Computed values

InGaZnO4 in a low-density amorphous state at 5.24 g/cm³, Zn atom (bonded to 3 O at 1.86 to 1.93 Å), defect-free, quenched sample 1
functional: r2SCAN with semicore states
remark: such values missed their lab check; a learned potential made the glass
quadrupole coupling C_Q of ⁶⁷Zn: 52.5 MHz